DFT results

LDA run on Ge4C (R3m), +1% biaxial strain in the (0001) plane finished: D(E) averaged from about 0.2 eV below to about 0.2 eV above EF = 0.095 states/eV per atom
HSE run on TaTi3C2N2 (#123) finished: D(E) averaged from about 0.2 eV below to about 0.2 eV above EF = 0.284 states/eV per atom